Computed values

cubic Ba₄GeSb₄ (space group P4̄3n, cubic); r²SCAN+rVV10; net spin moment 0.0 Bohr magnetons per atom
trigonal Fr₂CsH₃ (space group P3̄m1, trigonal); r2SCAN; net spin moment 0.0 Bohr magnetons per atom